First-principles data

We ran r2SCAN+SOC on La4SnSb2 in I-42d and found that its electronic density of states near the Fermi level (within about 0.4 eV) is 0.867 states/eV per atom.

When the (110) surface of Ba2AuP in Fm-3m (8.3 Å film) is calculated with HSE03, the calculated minimum direct band gap is 0.641 eV.

When NiAg3Cu2Al8 in Pm is calculated with SevenNet-0 (machine-learned potential) (remark: doubtful: it relaxed to a cell whose proportions differ from the given one's by over 8%), the Voigt–Reuss–Hill shear modulus is 11.56 GPa, the Hill-averaged Young's modulus is 32.56 GPa, the highest Γ-point phonon frequency of the simulation cell is 349.1 cm⁻¹, the mixing energy relative to Ag2CuAl4 and Ni2CuAl4 in the R3m structure is 0.028 meV/atom, the ν (Hill average) is 0.408 and the polycrystalline longitudinal elastic wave velocity v_l is 3.688 km/s.

We ran GGA-PBEsol on the (100) surface of Ba2SrAg in Pnma (4.2 Å film) and found that its specific surface energy is 0.4 J/m².